crystal & symmetry & theory & computed energy band gap [eV] \\
\hline
TaTiSi & P4/nmm, No. 129 & LDA & 0.00 \\